Calculated properties

According to HSE06 hybrid DFT, Mg on Hf's site next to a vacancy of O in HfO2 (Pca21) (charge +1, spin 1/2, on the O site with 3 Hf at a mean 2.10 Å, about C1 symmetry, nucleus: Hf with 7 O at 2.09 to 2.21 Å, 2.14 Å from the atom with the most spin) (remark: this charge is never the stable one; the electron may be partly the host's own) has a net unpaired spin inside the atomic Voronoi polyhedron of -0.011 electrons, an atomic s spin population ρs (PAW sphere) of -0.001 electrons, a p contribution to the site's PAW-sphere spin magnetisation of -0.001 electrons and a d-orbital spin population in the atom's PAW sphere of -0.011 electrons.
At the PBEsol on HSE06 geometries level, Tc_Si in 4H-SiC (4H polytype, charge 0, spin 1/2, on the quasi-cubic site of Si, about C1 symmetry, nucleus: Si with 4 C at 1.87 to 1.89 Å, 3.12 Å from the atom with the most spin) shows a net unpaired spin inside the atomic Voronoi polyhedron of 0.016 electrons.